{"formula": "clean, distorted cubic TaN(100) surface", "case": "surface Ta atom (bonded to 5 N, and to C of the adsorbate; 0.4 Å below the adsorbate-free surface's top heavy atom; one of 2 alike) beside intact adsorbed W(CO)6, coverage 0.65 per nm²", "xc": "r2SCAN on r2SCAN+rVV10 geometries", "remark": "the thin slab distorts; the surface is metastable, as it has a lower form; a lower magnetic state wasn't used", "Bader charge of Ta (ground state) [e]": 1.88, "Bader charge of Ta (with the core hole, counting its charge) [e]": 1.39}
{"formula": "WC", "sg": "P-6m2", "case": "Ta migration by the vacancy mechanism, on W's site, paired with a vacancy of W", "xc": "r²SCAN", "Bader charge of Ta (at the transition state) [e]": 1.90, "magnetic moment of Ta (at the transition state) [μB]": 0, "relaxation volume (at the transition state) [Å³]": 2.3, "shortest Ta-C distance (at the transition state) [Å]": 2.19, "shortest Ta-W distance (at the transition state) [Å]": 2.84}
{"formula": "F/a-HfO2 at 6.7 F atoms nm⁻²", "case": "Ta atom (bonded to 5 Cl, and to F of the surface) of intact adsorbed TaCl5, coverage 0.84 per nm²", "xc": "r2SCAN on r2SCAN+rVV10 geometries", "remark": "one small patch, and a learned potential made the glass; the surface is metastable, as it has a lower form", "Bader charge of Ta (ground state) [e]": 2.60}
{"formula": "Ta(110) (clean surface)", "case": "surface Ta atom (bonded to H and 10 Ta; level with the adsorbate-free surface's top heavy atom; one of 2 alike) beside the adsorbed product of the step Et* → CH2=CH2* + H* (earlier: Et is adsorbed alone), coverage 0.81 per nm²", "xc": "r2SCAN on r2SCAN+rVV10 geometries", "remark": "the product may have lower forms", "Bader charge of Ta (ground state) [e]": 0.10, "Bader charge of Ta (with the core hole, counting its charge) [e]": -0.61, "range of the initial-state Ta 4f7/2 shifts over the like atoms (highest less lowest) [eV]": 0.16}